Calculations on acac adsorbed on Ir(211) (acac: acetylacetonate) with rev-vdW-DF2 yield a shortest bond from adsorbate C to surface Ir of 2.11 Å, a shortest bond from adsorbate O to surface Ir of 2.01 Å, a longest C-C bond length within the adsorbate of 1.50 Å and a longest C-O bond length within the adsorbate of 1.36 Å.